crystal; space group; case; method; remark; substitution energy [eV]
Ge1 Si7; No. 146; N_Ge, 1 out of 4; WC; doubtful: it includes the strain energy of another functional's geometry; 0.00
tantalum tungsten sulfide TaWS4; No. 187; Nb_W, 1 out of 4; DFT (PBE); doubtful: it includes the strain energy of another functional's geometry; -0.88